First-principles data

Q: What does r²SCAN+rVV10 give for thulium-doped Hf0.5Zr0.5O2, monoclinic P21/c polymorph, 12.5% cation-site substitution, 3.12% of O sites vacant as compensation (stress-free, one quasi-random Hf14Zr14Tm4O62 cell)?
A: The mean Bader charge of Tm is 2.21 e, the mean Bader charge of Hf is 2.71 e, the mean Bader charge of Zr is 2.68 e and the mean Bader charge of O is -1.36 e.